DFT results

PdGeS3 [#36], two-dimensional crystal, 3 layers thick
functional: hybrid DFT (HSE06)
remark: doubtful: the cell may not be fully relaxed
calculated E_g: 1.72 eV

AlOsMoLi [#216], Al_Li^× center, 32-atom supercell, referenced to the pure elements
functional: DFT (r2SCAN)
formation energy: 0.19 eV